Within r2SCAN+D3(BJ), MoWS3Te in P3m1, #156 is found to have a frequency of the lowest Γ-point optical mode (negative values denote imaginary frequencies) of 28.98 cm-1.
Within GGA-PBEsol, Ga2In3P3As2 in Imm2, #44 (+2% biaxial strain in the (001) plane, other dimensions held) is found to have a frequency of the lowest Γ-point optical mode (negative values denote imaginary frequencies) of 49.78 cm-1.
Within BLYP, ZnCd3S3Te in R3m, #160 is found to have a frequency of the lowest Γ-point optical mode (negative values denote imaginary frequencies) of 42.94 cm-1.
Ge5SSeTe3 in Cm, #8 (+2% biaxial strain in the (001) plane) was studied in HSE, where its frequency of the lowest Γ-point optical mode (negative values denote imaginary frequencies) equals 32.41 cm-1.